Hf2MgN3 (C2/m); r²SCAN; width of the clear window above the lowest plasmon: 0.00 eV; width of the hyperbolic range of photon energy: 0.00 eV; chroma C*: 28; lightness L*: 41; redness a*: 28; yellowness b*: 2
CaNd3Te4 (R-3m); r²SCAN; width of the clear window above the lowest plasmon: 0.00 eV; width of the hyperbolic range of photon energy: 0.20 eV; chroma C*: 27; lightness L*: 37; redness a*: 20; yellowness b*: -18
SrNiH3 (Pm-3m); r²SCAN; width of the clear window above the lowest plasmon: 0.17 eV; width of the hyperbolic range of photon energy: 0.00 eV; chroma C*: 19; lightness L*: 43; redness a*: -8; yellowness b*: -18
Cs8O4Rb3 (P-3m1); r²SCAN; width of the clear window above the lowest plasmon: 0.00 eV; width of the hyperbolic range of photon energy: 0.63 eV; chroma C*: 30; lightness L*: 51; redness a*: -5; yellowness b*: 30
Ac4AsS3 (R-3m); r²SCAN; width of the clear window above the lowest plasmon: 0.09 eV; width of the hyperbolic range of photon energy: 0.00 eV; chroma C*: 35; lightness L*: 42; redness a*: 35; yellowness b*: 1
Sc3As2S (Immm); r2SCAN+rVV10; width of the clear window above the lowest plasmon: 0.00 eV; width of the hyperbolic range of photon energy: 0.00 eV; chroma C*: 2; lightness L*: 65; redness a*: -1; yellowness b*: -2
N5Ta4 (I4/m); r²SCAN; width of the clear window above the lowest plasmon: 0.00 eV; width of the hyperbolic range of photon energy: 0.81 eV; chroma C*: 8; lightness L*: 85; yellowness b*: 8; least plasma energy over polarisations: 2.98 eV
LiOSr (P4/nmm); r²SCAN; width of the clear window above the lowest plasmon: 0.55 eV; width of the hyperbolic range of photon energy: 1.24 eV; chroma C*: 14; lightness L*: 38; redness a*: 9; yellowness b*: -10
KMo4O6 (P4/mbm); r²SCAN; width of the clear window above the lowest plasmon: 0.00 eV; width of the hyperbolic range of photon energy: 0.12 eV; chroma C*: 1; lightness L*: 64; redness a*: 1; yellowness b*: 1
Cu5Li2S5 (R3m); r²SCAN; width of the clear window above the lowest plasmon: 0.16 eV; width of the hyperbolic range of photon energy: 0.00 eV; chroma C*: 26; lightness L*: 37; redness a*: 26; yellowness b*: -4
cubic perovskite SrTaO3 (Pm-3m); r²SCAN; width of the clear window above the lowest plasmon: 1.83 eV; width of the hyperbolic range of photon energy: 0.00 eV; chroma C*: 42; lightness L*: 62; redness a*: 14; yellowness b*: 39
Ba2O6SbSn (Fm-3m); r²SCAN; width of the clear window above the lowest plasmon: 2.94 eV; width of the hyperbolic range of photon energy: 0.00 eV; chroma C*: 31; lightness L*: 18; redness a*: 29; yellowness b*: -11
Bi2InO6 (P4_2/mnm); r2SCAN+rVV10; width of the clear window above the lowest plasmon: 1.24 eV; width of the hyperbolic range of photon energy: 0.00 eV; chroma C*: 12; lightness L*: 45; redness a*: -6; yellowness b*: -10
AsCuLuO (P4/nmm); r²SCAN; width of the clear window above the lowest plasmon: 0.32 eV; width of the hyperbolic range of photon energy: 0.54 eV; chroma C*: 11; lightness L*: 46; redness a*: 1; yellowness b*: -11
Hf2N2Cl (P-3m1); r²SCAN; width of the clear window above the lowest plasmon: 0.00 eV; width of the hyperbolic range of photon energy: 0.22 eV; chroma C*: 29; lightness L*: 43; redness a*: 28; yellowness b*: 8
NaS4Sc3 (R-3m); r2SCAN+rVV10; width of the clear window above the lowest plasmon: 0.49 eV; width of the hyperbolic range of photon energy: 0.56 eV; chroma C*: 29; lightness L*: 38; redness a*: 28; yellowness b*: -6